Calculated properties

Crystal; Space group; Functional; Remark; Formation energy [eV atom⁻¹]
Ag1 Mn1 Pt1 Sn1; F-43m, #216; MACE-MPA-0 (machine-learned potential); -; -0.16
C1 Hf1 N5 Nb5; P3m1, #156; DFT-r2SCAN; -; -1.24
Ce1 In2 O6 Pb1; R32, #155; SevenNet-0 (machine-learned potential); -; -1.91
Br1 I1 In2; Cm, #8; PET-OMAD-S (machine-learned potential); -; -0.63
Cu1 Ru1 Ti2; P4mm, #99; DFT-PBEsol; -; -0.20
Cs1 Lu1 O6 Ti2; Amm2, #38; DFT (LDA); doubtful: it includes the strain energy of another functional's geometry; -3.18
N2 Ta1 V1; P4/mmm, #123; DFT-PBEsol; -; -1.15
Co1 Sc1 Se1 Te1; P3m1, #156; DFT-PBEsol; -; -0.72
Au2 Cl3 Cu1; P-3m1, #164; DFT-PBEsol; -; 0.00
Mo1 N2 Ru2 Zr1; P4mm, #99; DFT-PBE; -; 0.20
Al2 B1 N4 Sc1; P3m1, #156; DFT-PBE; doubtful: it includes the strain energy of another functional's geometry; -0.99
SrTaNO2; Pmm2; MACE-MPA-0 (machine-learned potential); doubtful; -2.47